- monoclinic ordered Na₂Al₀.₅Ga₀.₅F₅ in No. 12: SevenNet-0+D3(BJ) (machine-learned potential) compression modulus 50 GPa